Within r²SCAN on HSE06 geometries, Pd at the Al position (Pd_Al) in AlN (charge -2, spin 1/2, about Cs symmetry, nucleus: N with 3 Al at 1.82 Å and 1 Pd at 2.15 Å, 2.15 Å from the atom with the most spin) (remark: in a test radical the isotropic part was over 25% off the all-electron value) is found to have an isotropic ¹⁴N hyperfine coupling a of 16.6 MHz and an axial ¹⁴N hyperfine coupling b (A∥ = a + 2b) of 6.61 MHz.